YNiMnZn (R3m); hybrid DFT (HSE06); net moment 1.03 μB per atom
Y3Co2Ga (P4/mmm), -2.25% biaxial strain in the (001) plane, other dimensions held; r2SCAN+rVV10 (remark: doubtful); net moment 0.23 μB per atom
TiVIr2O8 (Immm); DFT (r2SCAN); net moment 0.04 μB per atom
Ca2Pd2CoNiP4 (C222); rVV10; net moment 0.10 μB per atom
Co2NiMgN (P4/mmm); r2SCAN+SOC; net moment 0.63 μB per atom
MnPt3Ga2 (P-3m1); HSE12 (remark: not the ground state); net moment 0.75 μB per atom
Co3CuAl2 (P4mm), +3% (001) biaxial strain; DFT-PBEsol; net moment 0.42 μB per atom
PrGaSe2 (Pm); mBEEF; net moment 0.53 μB per atom
Fe3PdC (Pm-3m); hybrid DFT (HSE06); net moment 2.03 μB per atom
Mn2CuSi (P4/mmm); optB86b-vdW; net moment 1.19 μB per atom
CuSiO3 (copper(II) metasilicate) (R-3); DFT-PBEsol; net moment 0.20 μB per atom
Zr2FeZn (P4/mmm); DFT-PBEsol; net moment 0.11 μB per atom
L12 Fe3Ga; r2SCAN+SOC; net moment 1.82 μB per atom
CoNi2Ga (P4/mmm); DFT (LDA); net moment 0.47 μB per atom
CoPt (P4/nmm), in the RuPt lattice; hybrid DFT (HSE06) (remark: doubtful: the cell isn't fully relaxed); net moment 1.22 μB per atom [experiment: unstrained CoPt (L1_0, P4/mmm): saturation moment per atom 0.95 μB (sample only partially ordered, neutron diffraction)]
LiVI3 (P6_3/mmc); B3LYP (remark: not the ground state); net moment 0.60 μB per atom